First-principles data

La2GaTe (P4/mmm) by r2SCAN+rVV10 → ΔHf -1.17 eV per atom
Hf2TaSn (P4/mmm) by DFT (r2SCAN) → ΔHf -0.23 eV per atom
C15 CeOs2 by DFT (r2SCAN) → ΔHf -0.23 eV per atom
ordered Mo2Ga0.5Al0.5C (P-6m2) by DFT (r2SCAN) → ΔHf -0.15 eV per atom
Rb2KCo2F7 (Imm2) by r2SCAN+U → ΔHf -2.73 eV per atom
Ag2Au5Sb (Cmmm) by DFT (r2SCAN) → ΔHf 0.02 eV per atom
TaNbO4 (Cmmm) by DFT (r2SCAN) → ΔHf -2.78 eV per atom
RaSrBiCmO6 (P-1) by DFT (r2SCAN) → ΔHf -2.52 eV per atom
Rb2ThI5Br (I4mm) by r2SCAN+rVV10 → ΔHf -1.63 eV per atom
Cs2SrZnCl6 (Fm-3m) by r2SCAN+rVV10 → ΔHf -2.27 eV per atom
KCaAsO4 (Cmcm) by DFT (r2SCAN) → ΔHf -2.27 eV per atom
Ca3Sm2UP6 (C2/m) by DFT (r2SCAN) → ΔHf -1.48 eV per atom
K2InTe2 (Cmc21) by r2SCAN+rVV10 → ΔHf -0.92 eV per atom
NaLi3MnN3 (R-3) by DFT (r2SCAN) → ΔHf -0.53 eV per atom
Rb2WBr5Cl (Fmm2) by r2SCAN+U+rVV10 → ΔHf -1.36 eV per atom
KLi2NpI6 (R3) by r2SCAN+rVV10 → ΔHf -1.41 eV per atom